Simulation summary

Compound, Space group, System, Theory, Result, experiment
Mn2FeO3, C2/m, -, r2SCAN+U, ρ_calc 5.53 g/cm³, -
Na9(N3)I8, Immm, -, DFT-PBE, ρ_calc 3.35 g/cm³; energy above the lowest-energy combination of other phases 20 meV per atom; cohesive energy of the solid 2.82 eV per atom, -
Sc2Zr11Al3, I4/mmm, -, DFT-r2SCAN, ρ_calc 5.62 g/cm³; energy above the lowest-energy combination of other phases 27 meV per atom; cohesive energy of the solid 5.30 eV per atom; DOS(EF) 1.06 per eV per atom, -
CaMgVN3, Cc, -, DFT-r2SCAN, ρ_calc 3.23 g/cm³; energy above the lowest-energy combination of other phases 22 meV per atom; cohesive energy of the solid 5.07 eV per atom, -
U2Cu3Al, P6_3/mmc, -, DFT-r2SCAN, ρ_calc 11.56 g/cm³; energy above the lowest-energy combination of other phases 75 meV per atom; cohesive energy of the solid 4.43 eV per atom; DOS(EF) 0.98 per eV per atom, "density 12.19 g/cm³ (MgZn2 type, pycnometry)"
Na2TiGeO5, P4/nmm, -, DFT-r2SCAN, ρ_calc 3.61 g/cm³; energy above the lowest-energy combination of other phases -18 meV per atom; cohesive energy of the solid 5.21 eV per atom, "density 3.56 g/cm³ (single crystal, X-ray density, X-ray diffraction)"
FeF2, Fm-3m, -, r2SCAN+U, ρ_calc 4.79 g/cm³; energy above the lowest-energy combination of other phases 74 meV per atom, "FeF2 (rutile, P42/mnm): density 4.28 g/cm³"
zircon ThGeO4, -, -, r2SCAN+rVV10, ρ_calc 7.14 g/cm³; energy above the lowest-energy combination of other phases 19 meV per atom; cohesive energy of the solid 6.69 eV per atom, "density 7.08 g/cm³ (zircon (β), directly measured density)"
KTa2O4F3, I4/mmm, -, r2SCAN+rVV10, ρ_calc 6.85 g/cm³; energy above the lowest-energy combination of other phases 83 meV per atom; cohesive energy of the solid 6.38 eV per atom, -
K2Ag4Cr3O12, P1, -, r2SCAN+U, ρ_calc 4.29 g/cm³; energy above the lowest-energy combination of other phases 26 meV per atom, -
KLaNbMoO6, P2_1, -, DFT-r2SCAN, ρ_calc 5.95 g/cm³; energy above the lowest-energy combination of other phases 63 meV per atom; cohesive energy of the solid 6.18 eV per atom; DOS(EF) 0.13 per eV per atom, -
LiCaF3, R3c, -, r2SCAN+rVV10, ρ_calc 3.14 g/cm³; energy above the lowest-energy combination of other phases 77 meV per atom; cohesive energy of the solid 5.07 eV per atom, -
W9P, Pmm2, -, DFT-PBE, ρ_calc 17.65 g/cm³; energy above the lowest-energy combination of other phases 33 meV per atom; cohesive energy of the solid 7.95 eV per atom; DOS(EF) 0.44 per eV per atom, -
Mo6Ni6C, Fd-3m, -, DFT-r2SCAN, ρ_calc 9.84 g/cm³; energy above the lowest-energy combination of other phases -3 meV per atom; cohesive energy of the solid 5.41 eV per atom; DOS(EF) 0.97 per eV per atom, -
Li5AgBi2, I-42d, -, DFT-PBE, ρ_calc 6.00 g/cm³; energy above the lowest-energy combination of other phases 2 meV per atom; cohesive energy of the solid 2.41 eV per atom; DOS(EF) 0.002 per eV per atom, -
RhPtAl2, Fm-3m, -, DFT-r2SCAN, ρ_calc 10.58 g/cm³; energy above the lowest-energy combination of other phases 88 meV per atom; cohesive energy of the solid 5.63 eV per atom; DOS(EF) 0.60 per eV per atom, -
Mn4NF5, P1, -, r2SCAN+U, ρ_calc 3.52 g/cm³; energy above the lowest-energy combination of other phases 140 meV per atom, -
FeCl3, Imm2, -, r2SCAN+U+rVV10, ρ_calc 2.56 g/cm³; energy above the lowest-energy combination of other phases 98 meV per atom, FeCl3 (R-3): density 2.898 g/cm³ (298 K)
Ba2YMoO6, I4/mmm, -, r2SCAN+U, ρ_calc 6.19 g/cm³, -
LaOs2Si2, I4/mmm, -, DFT-r2SCAN, ρ_calc 10.64 g/cm³; energy above the lowest-energy combination of other phases -120 meV per atom; cohesive energy of the solid 6.66 eV per atom; DOS(EF) 0.42 per eV per atom, -
K2RhF6, P-3m1, -, DFT-r2SCAN, ρ_calc 3.76 g/cm³; energy above the lowest-energy combination of other phases -74 meV per atom; cohesive energy of the solid 3.84 eV per atom, -
ScTa3N4, P6_3/mmc, -, DFT-PBE, ρ_calc 12.29 g/cm³; cohesive energy of the solid 7.58 eV per atom; DOS(EF) 0.02 per eV per atom, -
Na6Cu9(PO4)8, P-1, -, DFT-r2SCAN, ρ_calc 3.89 g/cm³; energy above the lowest-energy combination of other phases -9 meV per atom; cohesive energy of the solid 4.81 eV per atom, -
Li4SnS4, I4_1/amd, -, DFT-r2SCAN, ρ_calc 2.62 g/cm³; cohesive energy of the solid 3.50 eV per atom, "Li4SnS4 (orthorhombic, Pnma): density 2.6 g/cm³ (100 K, X-ray density)"
Rb3Pt2Au5, Cmmm, -, DFT-r2SCAN, ρ_calc 10.30 g/cm³; cohesive energy of the solid 3.33 eV per atom; DOS(EF) 0.31 per eV per atom, -
ilmenite-type MgMnO3, -, -, r2SCAN+U, ρ_calc 4.37 g/cm³; energy above the lowest-energy combination of other phases -13 meV per atom, -
KAu4Sn, Cmmm, NM calculation, DFT-r2SCAN, ρ_calc 11.53 g/cm³; cohesive energy of the solid 3.18 eV per atom; DOS(EF) 0.34 per eV per atom, -
Y4Ni2TlGe4, C2/m, -, DFT-r2SCAN, ρ_calc 7.30 g/cm³; energy above the lowest-energy combination of other phases 7 meV per atom; cohesive energy of the solid 4.75 eV per atom; DOS(EF) 0.31 per eV per atom, -
Rb2Fe(SO4)F2, P2_1, -, r2SCAN+U, ρ_calc 3.42 g/cm³; energy above the lowest-energy combination of other phases 40 meV per atom, -
LuBiTeS2, R3m, -, r2SCAN+rVV10, ρ_calc 7.06 g/cm³; energy above the lowest-energy combination of other phases 66 meV per atom; cohesive energy of the solid 4.43 eV per atom, -
LiH7S4O16, P-1, -, r2SCAN+rVV10, ρ_calc 2.24 g/cm³; energy above the lowest-energy combination of other phases 15 meV per atom; cohesive energy of the solid 4.04 eV per atom, -
TlPbI3, Cmcm, -, DFT-PBE, ρ_calc 6.04 g/cm³; energy above the lowest-energy combination of other phases 11 meV per atom; cohesive energy of the solid 2.44 eV per atom, density 6.44 g/cm³ (X-ray density from unit cell)